First-principles data

At the MACE-MPA-0 (machine-learned potential) level, orthorhombic Hf₄CN(010) surface (space group #65) (film thickness 11.3 Å) shows a surface energy γ of 2.0 J m⁻².
At the HSE06 hybrid DFT level, orthorhombic V₄Ca₃Sr₃O₁₄ (space group #65) (remark: doubtful: it includes the strain energy of another functional's geometry) shows an enthalpy of mixing ΔH_mix from the I4/mmm end members Sr₃V₂O₇ and Ca₃V₂O₇ of 8.655 meV/atom.
At the r2SCAN+D3(BJ) level, triclinic Hg₃AsPCl₂ (space group #1) shows a volume per atom of 28 Å3/atom.
According to PET-OMAD-S (machine-learned potential), tetragonal Ta₂AgNaN₄ (space group #82) has a Voigt–Reuss–Hill shear modulus of 34.09 GPa, a Young's modulus E in the Hill approximation of 91.68 GPa, a highest phonon frequency at q = 0 for the cell used in the calculation of 932.8 1/cm, an enthalpy of mixing ΔH_mix from the I4̄2d end members NaTaN₂ and AgTaN₂ of 4.803 meV/atom, a VRH Poisson's ratio of 0.345 and a longitudinal acoustic velocity (polycrystalline average) of 4.316 km/s.